Computed values

According to r2SCAN meta-GGA, a substitutional Al impurity at the Hf site next to Li at an interstitial site (Al_Hf–Li_i) in monoclinic HfO2 (q = 0) (remark: such values missed their lab check) has an initial-state O 1s binding-energy shift from the perfect crystal (mean over 2 atoms 1.6 Å from the defect's centre) of -0.11 eV, an initial-state O 1s binding-energy shift from the perfect crystal (one atom 1.8 Å from the defect's centre) of -0.25 eV, an initial-state O 1s binding-energy shift from the perfect crystal (one atom 2.7 Å from the defect's centre, the 3rd highest in value of 3 sorts there) of -0.70 eV, an initial-state O 1s binding-energy shift from the perfect crystal (one atom 2.7 Å from the defect's centre, the 2nd highest in value of 3 sorts there) of -0.11 eV, an initial-state O 1s binding-energy shift from the perfect crystal (one atom 2.7 Å from the defect's centre, the highest in value of 3 sorts there) of -0.03 eV and an initial-state O 1s binding-energy shift from the perfect crystal (one atom 2.8 Å from the defect's centre, the lower in value of 2 sorts there) of -0.16 eV. At the r2SCAN meta-GGA level, a substitutional Cl impurity at the O site next to a substitutional Zn impurity at the Al site (ClO–ZnAl) in sapphire (Al2O3) (q = 0) (remark: such values missed their lab check) shows an initial-state O 1s binding-energy shift from the perfect crystal (mean over 2 atoms 2.1 Å from the defect's centre) of -0.14 eV, an initial-state O 1s binding-energy shift from the perfect crystal (one atom 2.2 Å from the defect's centre) of -0.55 eV, an initial-state O 1s binding-energy shift from the perfect crystal (one atom 2.3 Å from the defect's centre) of -0.62 eV, an initial-state O 1s binding-energy shift from the perfect crystal (one atom 2.8 Å from the defect's centre) of 0.08 eV, an initial-state O 1s binding-energy shift from the perfect crystal (one atom 2.9 Å from the defect's centre) of -0.12 eV and an initial-state O 1s binding-energy shift from the perfect crystal (mean over 2 atoms 3.4 Å from the defect's centre) of 0.01 eV. At the r2SCAN meta-GGA level, a substitutional Sr impurity at the Hf site next to an O vacancy (SrHf–VO) in ordered Hf0.5Zr0.5O2 [Pc, #7] (polar orthorhombic polymorph, (001) planes occupied alternately by hafnium and zirconium, defect of net charge -2 at the oxygen position 2.04 to 2.13 Å from 2 Hf and 2.17 Å from 1 Zr) (remark: such values missed their lab check) shows an initial-state O 1s binding-energy shift from the perfect crystal (one atom 3.1 Å from the defect's centre, the lower in value of 2 sorts there) of -0.76 eV, an initial-state O 1s binding-energy shift from the perfect crystal (one atom 3.1 Å from the defect's centre, the higher in value of 2 sorts there) of -0.31 eV, an initial-state O 1s binding-energy shift from the perfect crystal (one atom 3.3 Å from the defect's centre) of -0.31 eV, an initial-state O 1s binding-energy shift from the perfect crystal (one atom 3.4 Å from the defect's centre, the lower in value of 2 sorts there) of -0.65 eV, an initial-state O 1s binding-energy shift from the perfect crystal (mean over 2 atoms 3.4 Å from the defect's centre, the higher in value of 2 sorts there) of -0.16 eV and an initial-state O 1s binding-energy shift from the perfect crystal (one atom 3.7 Å from the defect's centre) of -0.24 eV. According to r2SCAN meta-GGA, a substitutional C impurity at the O site next to a substitutional Li impurity at the Ga site (CO–LiGa) in β-Ga2O3 [C2/m, #12] (charge +2, sites: O with 3 Ga at d = 1.84–1.94 Å, O with 4 Ga at d = 1.87–2.07 Å, Ga with 6 O at d = 1.94–2.08 Å) (remark: such values missed their lab check) has an initial-state O 1s binding-energy shift from the perfect crystal (one atom 0.7 Å from the defect's centre) of 2.02 eV, an initial-state O 1s binding-energy shift from the perfect crystal (one atom 2.0 Å from the defect's centre) of 2.48 eV, an initial-state O 1s binding-energy shift from the perfect crystal (one atom 2.4 Å from the defect's centre) of 0.62 eV, an initial-state O 1s binding-energy shift from the perfect crystal (one atom 2.8 Å from the defect's centre) of -0.22 eV, an initial-state O 1s binding-energy shift from the perfect crystal (one atom 2.9 Å from the defect's centre) of 0.61 eV and an initial-state O 1s binding-energy shift from the perfect crystal (one atom 3.0 Å from the defect's centre) of 0.69 eV. At the r2SCAN meta-GGA level, a substitutional Pd impurity at the Ge site (PdGe) in tetragonal GeO2 (q = 0) (remark: such values missed their lab check) shows an initial-state O 1s binding-energy shift from the perfect crystal (mean over 4 atoms 2.0 Å from the defect's centre, the lower in value of 2 sorts there) of 0.19 eV, an initial-state O 1s binding-energy shift from the perfect crystal (mean over 2 atoms 2.0 Å from the defect's centre, the higher in value of 2 sorts there) of 0.29 eV, an initial-state Ge 2p binding-energy shift from the perfect crystal (mean over 2 atoms 2.9 Å from the defect's centre) of -0.13 eV, an initial-state O 1s binding-energy shift from the perfect crystal (mean over 4 atoms 3.3 Å from the defect's centre) of 0.02 eV and an initial-state Ge 2p binding-energy shift from the perfect crystal (mean over 3 atoms 3.4 Å from the defect's centre) of -0.02 eV. According to r2SCAN meta-GGA, Al on Y's site next to F on O's site in cubic Y2O3 [Ia-3] (charge +1, on the Y site with 6 O at 2.25 to 2.33 Å) (remark: such values missed their lab check) has an initial-state O 1s binding-energy shift from the perfect crystal (one atom 3.6 Å from the defect's centre) of 0.29 eV, an initial-state O 1s binding-energy shift from the perfect crystal (one atom 4.1 Å from the defect's centre) of 0.26 eV and an initial-state O 1s binding-energy shift from the perfect crystal (mean over 2 atoms 4.3 Å from the defect's centre) of 0.26 eV. At the r2SCAN meta-GGA level, a substitutional La impurity at the Zr site next to an O vacancy (LaZr–VO) in baddeleyite (ZrO2) (defect charge +1, O site with CN = 3, host d(O–Zr) = 2.05–2.16 Å) (remark: such values missed their lab check) shows an initial-state O 1s binding-energy shift from the perfect crystal (one atom 2.3 Å from the defect's centre) of 0.09 eV, an initial-state O 1s binding-energy shift from the perfect crystal (one atom 2.5 Å from the defect's centre, the lower in value of 2 sorts there) of -0.18 eV, an initial-state O 1s binding-energy shift from the perfect crystal (one atom 2.5 Å from the defect's centre, the higher in value of 2 sorts there) of 0.55 eV, an initial-state O 1s binding-energy shift from the perfect crystal (mean over 2 atoms 2.6 Å from the defect's centre) of 0.01 eV, an initial-state O 1s binding-energy shift from the perfect crystal (one atom 3.0 Å from the defect's centre, the lower in value of 2 sorts there) of 0.25 eV and an initial-state O 1s binding-energy shift from the perfect crystal (one atom 3.0 Å from the defect's centre, the higher in value of 2 sorts there) of 0.42 eV. According to r2SCAN meta-GGA, a substitutional Zr impurity at the Sc site (ZrSc) in bixbyite Sc2O3 (defect charge +1, Sc site with CN = 6, host d(Sc–O) = 2.08–2.16 Å) (remark: such values missed their lab check) has an initial-state O 1s binding-energy shift from the perfect crystal (mean over 2 atoms 2.1 Å from the defect's centre, the lower in value of 2 sorts there) of 0.51 eV, an initial-state O 1s binding-energy shift from the perfect crystal (mean over 4 atoms 2.1 Å from the defect's centre, the higher in value of 2 sorts there) of 0.59 eV and an initial-state O 1s binding-energy shift from the perfect crystal (mean over 2 atoms 3.7 Å from the defect's centre) of 0.22 eV. At the r2SCAN meta-GGA level, a substitutional C impurity at the O site next to a substitutional W impurity at the In site (CO–WIn) in bixbyite In2O3 [Ia-3, #206] (defect charge +1, In site with CN = 6, host d(In–O) = 2.13–2.23 Å) (remark: such values missed their lab check) shows an initial-state O 1s binding-energy shift from the perfect crystal (one atom 2.2 Å from the defect's centre) of 0.93 eV, an initial-state O 1s binding-energy shift from the perfect crystal (one atom 2.3 Å from the defect's centre) of 1.06 eV, an initial-state O 1s binding-energy shift from the perfect crystal (one atom 2.4 Å from the defect's centre, the lower in value of 2 sorts there) of 0.44 eV, an initial-state O 1s binding-energy shift from the perfect crystal (one atom 2.4 Å from the defect's centre, the higher in value of 2 sorts there) of 0.96 eV, an initial-state O 1s binding-energy shift from the perfect crystal (one atom 3.3 Å from the defect's centre) of 0.19 eV and an initial-state O 1s binding-energy shift from the perfect crystal (one atom 3.5 Å from the defect's centre) of 0.23 eV.